We ran r2SCAN on the Σ19 (331)[1-10] symmetric tilt grain boundary in diamond-cubic Ge (remark: not checked against measurements) and found that its grain boundary energy is 0.274 J/m² and its excess volume per unit area is 0.04 Å.